Within WC, ordered SnCd0.5Zn0.5O2 in #123 is found to have a density of states within about 0.2 eV of the Fermi level of 0.175 states/eV per atom.
Within SCAN, BInP2 in #156 is found to have a density of states within about 0.2 eV of the Fermi level of 0.076 states/eV per atom.
Within SCAN, AuGe2Pd in #31 is found to have a density of states within about 0.2 eV of the Fermi level of 0.347 states/eV per atom.
PtSe6SnV in #156 (+2% biaxial strain in the (0001) plane) was studied in rev-vdW-DF2, where its density of states within about 0.2 eV of the Fermi level equals 0.427 states/eV per atom, its spin polarisation near the Fermi level equals 72.45 %, its largest spin moment on one atom equals 1.516 μB, its energy relative to the unstrained cell equals 6.597 meV/atom and its mean in-plane stress, positive in tension equals 2.293 GPa.